Simulation summary

With HSE06, we obtain for Hf<sub>2</sub>S [P6<sub>3</sub>/mmc, #194] (+2.4% uniaxial strain along [11-20]) a minimum optical phonon frequency ω<sub>min</sub> at the Γ point (imaginary modes negative) of 80.02 cm^-1. With HSE06, we obtain for CaFe2Al3 [P4/mmm] an incompressibility of 75 GPa. With N12, we obtain for InAlP2 [P3m1] (-1.5% biaxial strain in the (0001) plane) an E(ε) − E(0) of 5.585 meV per atom and an average in-plane stress (tensile positive) of -2.723 GPa. With HSE06, we obtain for Al<sub>6</sub>NP<sub>2</sub>As<sub>3</sub> [P3m1, #156] a calculated bandgap of 0.81 eV.